r2SCAN with HSE06 band edges run on ferroelectric orthorhombic HfO2, Ru on the Hf site (Ru(Hf)) (remark: less sure for a partly filled d or f shell; the host's gap may be too narrow) finished: transition level above valence band (-1/-2) = 3.85 eV, transition level below conduction band (-1/-2) = 2.24 eV, transition level above valence band (-2/-4) = 4.67 eV, transition level below conduction band (-2/-4) = 1.41 eV